Relaxed structures from a DFT study of the gas-phase ligand exchange IrCl3 + SiH(CH3)3 → IrHCl2 + SiCl(CH3)3

They can include metastable forms and fragments. Learned potentials proposed many of the starting structures.

The products' complex (3 C, 3 Cl, 10 H, 1 Ir and 1 Si atoms, triplet), relaxed in ωB97X-D3(BJ):
18
pbc="F F F"
Ir -2.671 -0.438 0.563
Cl -0.465 -0.053 1.893
Cl -3.457 1.669 0.619
Cl -2.292 -2.551 -0.139
C -0.513 0.668 -1.202
H 0.036 0.773 -2.153
H -0.979 1.635 -0.964
H -1.304 -0.078 -1.414
Si 0.682 0.118 0.112
H -3.677 -0.909 1.62
C 1.387 -1.561 -0.209
H 0.579 -2.297 -0.332
H 1.99 -1.545 -1.131
H 2.034 -1.883 0.621
C 1.959 1.411 0.476
H 2.602 1.564 -0.407
H 2.601 1.107 1.317
H 1.487 2.372 0.729

An intermediate (3 C, 3 Cl, 10 H, 1 Ir and 1 Si atoms, triplet), relaxed in ωB97X-D3(BJ):
18
pbc="F F F"
Ir -0.079 -0.114 2.189
Cl 0.66 1.874 2.932
Cl -2.324 0.266 2.197
Cl 0.021 -2.358 2.111
C -1.437 -0.947 -0.867
H -1.384 -0.952 -1.97
H -2.382 -0.481 -0.56
H -1.426 -1.988 -0.516
Si 0.039 -0.009 -0.242
H 1.292 -0.105 1.413
C 1.597 -0.771 -0.921
H 1.706 -1.81 -0.575
H 1.535 -0.781 -2.023
H 2.498 -0.208 -0.635
C -0.062 1.815 -0.574
H -0.106 1.976 -1.665
H 0.816 2.345 -0.176
H -0.964 2.249 -0.119

The reactants' complex (3 C, 3 Cl, 10 H, 1 Ir and 1 Si atoms, triplet), relaxed in ωB97X-D3(BJ):
18
pbc="F F F"
Ir 0.017 -0.812 2.071
Cl 0.334 -2.781 3.172
Cl -2.143 -1.193 1.707
Cl 2.059 -0.057 2.427
C -1.521 1.192 -0.677
H -1.484 1.401 -1.759
H -1.532 2.157 -0.147
H -2.461 0.665 -0.461
Si -0.025 0.179 -0.228
H -0.31 0.696 1.577
C 0.003 -1.437 -1.155
H 0.861 -2.059 -0.859
H -0.918 -2.014 -0.991
H 0.092 -1.216 -2.232
C 1.521 1.163 -0.548
H 1.485 1.519 -1.591
H 2.429 0.558 -0.419
H 1.594 2.04 0.112
